Calculated properties

Task: estimate the DD-r2SCANH result for CHF₃ in P6₃ (3 GPa).
Answer: theoretical band gap 16.21 eV